Calculated properties

rev-vdW-DF2 predicts that CH3C(C)C(CH)CH3(ads) on Ru(0001) (remark: this method missed its lab check) has a formation energy (reference species: CH4(g), H2(g)) of 3.81 eV.